Calculated properties

## Sm2O2Te in I4/mmm
DFT (r2SCAN) results
calculated density: 7.49 g cm⁻³
E_compound − E_competing phases: -157 meV atom⁻¹

## PbBiO5As in C2/m
DFT (r2SCAN) results
calculated density: 7.86 g cm⁻³
E_compound − E_competing phases: 14 meV atom⁻¹
cohesive energy of the solid: 4.16 eV/atom

## Ta3RbO8 in P21/m, spin polarisation off
DFT (r2SCAN) results
calculated density: 6.60 g cm⁻³
cohesive energy of the solid: 6.86 eV/atom

## W7Ta in P4/mmm
BEEF-vdW results
calculated density: 18.62 g cm⁻³
density of states at the Fermi level: 0.31 per eV per atom

## PtICl in R-3m
r2SCAN+rVV10 results
calculated density: 6.94 g cm⁻³
E_compound − E_competing phases: 58 meV atom⁻¹
cohesive energy of the solid: 3.31 eV/atom

## Ni7CuS16 in R-3
DFT (r2SCAN) results
calculated density: 4.44 g cm⁻³
E_compound − E_competing phases: 4 meV atom⁻¹
cohesive energy of the solid: 3.88 eV/atom
density of states at the Fermi level: 0.11 per eV per atom

## FeTiSn(PO4)3 in R3c
r2SCAN+U results
calculated density: 3.53 g cm⁻³

## Ga11FeSe30 in P1
r2SCAN+rVV10 results
calculated density: 5.04 g cm⁻³
E_compound − E_competing phases: 38 meV atom⁻¹
cohesive energy of the solid: 3.28 eV/atom

## MnCa4F10 in R-3m
r2SCAN+U results
calculated density: 3.44 g cm⁻³
E_compound − E_competing phases: 11 meV atom⁻¹

## Be2SrAs2 in I4/mmm
r2SCAN+rVV10 results
calculated density: 4.63 g cm⁻³
E_compound − E_competing phases: -93 meV atom⁻¹
cohesive energy of the solid: 3.92 eV/atom

## monoclinic rubidium tantalate
r2SCAN+rVV10 results
calculated density: 6.34 g cm⁻³
E_compound − E_competing phases: 9 meV atom⁻¹
cohesive energy of the solid: 6.40 eV/atom

## La3Pd6Al2 in Im-3m
DFT (r2SCAN) results
calculated density: 8.13 g cm⁻³
E_compound − E_competing phases: 35 meV atom⁻¹
cohesive energy of the solid: 4.83 eV/atom
density of states at the Fermi level: 0.38 per eV per atom